Calculated properties

[PBEsol] tetragonal InMnNb₂ (#123), -0.5% equibiaxial strain in (001): mean atomic volume = 16.5 Å³ per atom
[LDA] trigonal Ta₂HfS₂Se₄ (#156), +4.5% equibiaxial strain in (0001): density of states N(E) averaged over approximately EF ± 0.2 eV = 0.748 states/eV per atom
[mBEEF] monoclinic Ni₂PdHfSi₄ (#6): density of states N(E) averaged over approximately EF ± 0.2 eV = 0.413 states/eV per atom
[r2SCAN] orthorhombic cesium lead bromide, ε_[010] = -0.8%, uniaxial: absorption edge at α = 10 μm⁻¹ = 4.198 eV, reflectance at 589 nm = 12.49 %, index of refraction n for 589 nm light = 2.093, optical extinction coefficient at a wavelength of 589 nm = 0.000, index of refraction n for 193 nm light = 1.249, optical extinction coefficient at a wavelength of 193 nm = 1.496